Simulation summary

| Crystal | Symmetry | Case | Theory | Volume [Å³ per atom] |
|---|---|---|---|---|
| Mo3Ru3Ga2 | R3m | +3% biaxial strain in the (0001) plane | PET-MAD-S 1.6 (machine-learned potential) | 15 |
| Pd2AuTe6 | P-31c | - | DFT (PBEsol) | 24 |
| Sc2Ti2O7 | Fd-3m | at 16 GPa | PET-MAD-S 1.6 (machine-learned potential) | 10 |
| RuCuAl4 | P4/mmm | +2.25% biaxial strain in the (001) plane | DFT (PBEsol) | 17 |
| LuAgS2 | I41md | - | PET-OMat-S (machine-learned potential) | 21 |
| Ta3NbW2Ag2 | Pmm2 | at 12 GPa | DFT (r2SCAN) | 16 |
| Zn4SSe2Te | Pmm2 | at 4 GPa | Stillinger-Weber (force field) | 23 |
| Rb3CrTe4 | I-43m | -1.5% biaxial strain in the (001) plane | DFT (r2SCAN) | 41 |